First-principles data

## Ba3Sr3S2Se4 (space group C2)
r²SCAN+D3(BJ)+SOC results
cell volume per atom: 32.1 A^3/atom